compound	space group	method	remark	bulk/shear modulus ratio	v_l [km s⁻¹]	shear sound velocity [km s⁻¹]	Debye sound velocity v_D [km s⁻¹]	Debye temperature (Θ_D) [K]	theoretical minimum κ_L [W/m·K]
VCuS2	P63/mmc, no. 194	r2SCAN	-	1.92	5.36	2.97	3.31	387	0.97
Al4Pt3NiCa2	P-4m2, no. 115	r2SCAN	metallic, and in good metals electrons carry most of the heat	4.75	4.27	1.73	1.96	222	0.62
Ba3TeO6	R-3, no. 148	r2SCAN	-	3.84	4.45	1.96	2.21	248	0.66
InY6As2Se3	C2/m, no. 12	r2SCAN+rVV10	metallic, and in good metals electrons carry most of the heat	1.62	4.89	2.84	3.15	321	0.69
Ta2CTeS	P3m1, no. 156	r2SCAN+rVV10	metallic, and in good metals electrons carry most of the heat	1.44	3.79	2.27	2.51	288	0.68
CoPdZn6	P4/mmm	r2SCAN	metallic, and in good metals electrons carry most of the heat	2.72	4.66	2.31	2.60	326	0.92
Zr7Te	Fm-3m	r2SCAN	metallic, and in good metals electrons carry most of the heat	2.69	4.52	2.25	2.53	266	0.63
Al4Zn2Ba3	C2/m, no. 12	r2SCAN	metallic, and in good metals electrons carry most of the heat	1.68	3.95	2.27	2.53	244	0.50
BaCaZn2Si2	P-3m1	r2SCAN	metallic, and in good metals electrons carry most of the heat	1.32	5.04	3.10	3.42	354	0.76
Au2CaBa2	P4/mbm, no. 127	r2SCAN	metallic, and in good metals electrons carry most of the heat	2.55	2.56	1.30	1.46	133	0.27
Sr2Ru7B8	P42/m	r2SCAN	metallic, and in good metals electrons carry most of the heat	1.84	6.81	3.82	4.25	547	1.5
CuRh2Y3	P4/mmm, no. 123	r2SCAN	metallic, and in good metals electrons carry most of the heat	2.98	4.41	2.12	2.38	260	0.65
Fe8Hf3Ge	R3m, no. 160	r2SCAN	metallic, and in good metals electrons carry most of the heat	2.02	5.03	2.75	3.06	378	1.0
NdCuGe2	Cmcm	r2SCAN	metallic, and in good metals electrons carry most of the heat	2.02	4.53	2.47	2.76	306	0.73
Ga2PdMg4	Cmmm, no. 65	r2SCAN	metallic, and in good metals electrons carry most of the heat	1.48	5.30	3.16	3.49	391	0.91
Rh6Y2Si	Fm-3m, no. 225	r2SCAN	metallic, and in good metals electrons carry most of the heat	3.28	5.18	2.41	2.71	318	0.86
MgH4C4O6	I222, no. 23	r2SCAN	-	1.64	6.42	3.72	4.13	595	1.8
Ag4LaCa	Imm2, no. 44	r2SCAN	metallic, and in good metals electrons carry most of the heat	3.63	3.40	1.53	1.72	178	0.43
Cu4Y5La	P4/mmm, no. 123	r2SCAN	metallic, and in good metals electrons carry most of the heat	1.84	4.09	2.29	2.55	265	0.58
GaNiTeO6	P-31c, no. 163	r2SCAN+U	-	2.01	6.48	3.54	3.95	534	1.6
Ti4AgGa5	P4/mmm	r2SCAN	metallic, and in good metals electrons carry most of the heat	2.01	5.41	2.96	3.30	393	1.0
AuAs2F12	P-1, no. 2	r2SCAN+rVV10	-	2.42	2.55	1.32	1.48	187	0.52
AuZrHf	P4/mmm, no. 123	r2SCAN	metallic, and in good metals electrons carry most of the heat	2.42	4.10	2.11	2.37	256	0.61
ZnNi9V2	P4/mmm, no. 123	r2SCAN	metallic, and in good metals electrons carry most of the heat	2.03	6.47	3.53	3.93	528	1.5